Q: What does PBE give for rhombohedral In₂Ga₂N₃F₃ (space group R3)?
A: The conduction-band effective mass is 0.19 m_0.